Task: estimate the r2SCAN+rVV10 result for a shorted capacitor of wurtzite Al0.67Sc0.33N (0001) between Mo(110) electrodes (6 cation planes thick, ordered alloy with zigzag chains of the rarer cation, bcc Mo strained to fit the film, abrupt single-domain model, at the interface that the polarization points away from) (remark: not checked against measurements).
Answer: areal density of contacts between nitrogen in the film and molybdenum in the electrode 19.3 per nm², smallest interatomic separation between film-side N and electrode-side Mo 2.07 Å, mean contact distance d(N_film–Mo_electrode) 2.33 Å, areal density of contacts between aluminum in the film and molybdenum in the electrode 13.3 per nm², smallest interatomic separation between film-side Al and electrode-side Mo 2.66 Å and mean contact distance d(Al_film–Mo_electrode) 2.92 Å